Calculations on a (001)-oriented surface of orthorhombic TcLa15O16Se4S8 (No. 25) with DFT-r2SCAN yield a surface energy of 0.77 J/m².